First-principles data

1. TaRhCuGa (F-43m): r2SCAN (remark: doubtful: the gap is so narrow that the bands may be crossed or inverted) computed energy gap 0.08 eV
2. Cs₂RuCl₆(110) surface (Fm3̄m), 10.7-Å-thick slab: HSE06 computed energy gap 1.49 eV
3. Co₄Ga₃Al (P4/mmm): rMS-RPBEl computed energy gap 0.00 eV
4. NiV₂Se₄, slab cut parallel to the (010) plane, approximately 8 Å thick: optPBE-vdW computed energy gap 0.00 eV
5. AgAlO₂(110) surface (I4̄2d), 8.7-Å-thick slab: TASK computed energy gap 2.23 eV [observed: bulk AgAlO2 (β, cristobalite type): band gap 2.95 eV]
6. Mg₄ZnIn₅(110) surface (P4/mmm), 8.9-Å-thick slab: r2SCAN computed energy gap 0.00 eV
7. Nb2FePtSn2 (I-42d): evGW@r²SCAN computed energy gap 0.30 eV
8. Ir₂Co₂NiAl₅(110) surface (P2/m), 10.6-Å-thick slab: r2SCAN computed energy gap 0.00 eV